First-principles data

hydroxylated m-HfO₂(1̄11) with terminal and bridging OH coverages of 2.3 and 2.3 nm⁻², C atom (in C7H12NOZr; bonded to 3 H and N; one of 2 alike) of the adsorbed product of the step O-Zr(C5H5)(NMe2)2* + H2O → O-Zr(C5H5)(NMe2)(OH)* + HNMe2 (earlier: ZrCp(NMe2)3 binds at O-H and loses NMe2 as HNMe2), coverage 0.76 per nm² by r2SCAN+rVV10 (remark: the product may have lower forms) → minimum C–H bond length 1.09 Å, length of the longest carbon–hydrogen bond 1.10 Å, C–N bond length 1.47 Å, vertical distance above the highest heavy atom of the adsorbate-free surface 1.4 Å
clean Pt(111), C atom (in C2H6Si; bonded to 3 H and Si; one of 2 alike) of the adsorbed product of the step SiMe3* → SiMe2* + Me* (earlier: SiMe3(NMe2) dissociates at its bond to NMe2), coverage 0.94 per nm² by r2SCAN+rVV10 (remark: the program warned about the relaxation's electronic state; the product may have lower forms) → minimum C–H bond length 1.09 Å, length of the longest carbon–hydrogen bond 1.10 Å, C–Si bond length 1.88 Å, vertical distance above the highest heavy atom of the adsorbate-free surface 3.1 Å